Computed values

crystal & symmetry & system & theory & remark & result \\
\hline
Ti2NbSn & P42/mmc & Zr substituting for Nb, 1 in 8 & SOGGA11 & - & electronic DOS in a window of about ±0.4 eV centered on the Fermi energy 1.400 states/eV per atom \\
2H-NbS2 & P63/mmc & As substituting for S, 1 in 16 & optB88-vdW & doubtful: the cells may differ in a second way, such as a distortion that only some of them made, so their differences needn't come from the stated change & electronic DOS in a window of about ±0.4 eV centered on the Fermi energy 0.628 states/eV per atom \\
V5Ru2 & C2/m & (001) surface, 13.1 Å film & PET-OMAD-S (machine-learned potential) & - & surface energy γ 3.01 J m⁻² \\
hexagonal Zr2Ga & P63/mmc, hexagonal & neutral zirconium self-interstitial (Zr_i), 36-atom supercell & DFT-r2SCAN & - & maximum atomic displacement in the host lattice 1.251 Å \\
Ag4TeSe5 & I4/m & (110) surface, 12.3 Å film & DFT-r2SCAN & - & WF 4.96 eV \\
monoclinic ordered FrAg2CuTe0.5S1.5 & Cm, monoclinic & - & DFT-PBEsol & - & m_h* (harmonic average over directions) 0.593 m_0; ΔH_mix relative to FrAg2CuTe2 (C2/m) and FrAg2CuS2 (C2/m) 5.222 meV atom⁻¹ \\
tetragonal Sc5Ru4Rh(110) slab & P4/mmm, tetragonal & 9.0-Å-thick slab & DFT-r2SCAN & - & surface energy γ 2.02 J m⁻² \\
tetragonal FePd2Au & P4/mmm, tetragonal & neutral missing iron atom (VFe), 32-atom supercell & HISS & - & net spin magnetisation per cell 29.43 μB; maximum local spin moment 3.806 μB \\